Simulation summary

* beta-Si3N4, Al–vacancy complex (Al(Si)–v(N)), charge -1, spin 1/2, on the N site with 3 Si at a mean 1.73 Å, about Cs symmetry, nucleus: N with 2 Si at 1.70 Å and 1 Al at 1.89 Å, 2.98 Å from the atom with the most spin: HSE a_iso(¹⁴N) 10.8 MHz, axial part b of the ¹⁴N hyperfine interaction (A∥ = a_iso + 2b) 1.25 MHz, quadrupolar coupling constant CQ for nitrogen-14 -2.01 MHz, quadrupole asymmetry parameter 0.38, Voronoi spin population of the atom 0.028 electrons, atomic s spin population ρs (PAW sphere) 0.004 electrons
* wurtzite GaN (P63mc, No. 186), O–F complex (O(N)–F(i)), charge +1, spin 1/2, about C1 symmetry, nucleus: N with 4 Ga at 1.93 to 1.96 Å, 2.77 Å from the atom with the most spin: HSE (remark: this charge is never the stable one) a_iso(¹⁴N) 12.4 MHz, axial part b of the ¹⁴N hyperfine interaction (A∥ = a_iso + 2b) 3.95 MHz, quadrupolar coupling constant CQ for nitrogen-14 0.23 MHz, quadrupole asymmetry parameter 0.01, Voronoi spin population of the atom 0.071 electrons, atomic s spin population ρs (PAW sphere) 0.005 electrons
* 2H-AlN, substitutional C impurity at the Al site, charge +2, spin 1/2, about Cs symmetry, nucleus: N with 4 Al at 1.87 to 1.91 Å, 2.89 Å from the atom with the most spin, mean of 2 alike: r2SCAN on HSE06 geometries (remark: in a test radical the isotropic part was over 25% off the all-electron value) a_iso(¹⁴N) 4.44 MHz, axial part b of the ¹⁴N hyperfine interaction (A∥ = a_iso + 2b) 2.58 MHz
* Si2N2O (Cmc21), Ti on Si's site, charge -2, spin 1, about C1 symmetry, nucleus: N with 2 Si at 1.64 Å and 1 Ti at 2.08 Å, 2.08 Å from the atom with the most spin: PBEsol on HSE06 geometries (remark: this charge is never the stable one; the ground state is unsure) a_iso(¹⁴N) -3.28 MHz, axial part b of the ¹⁴N hyperfine interaction (A∥ = a_iso + 2b) 0.29 MHz, quadrupolar coupling constant CQ for nitrogen-14 1.05 MHz, Voronoi spin population of the atom 0.053 electrons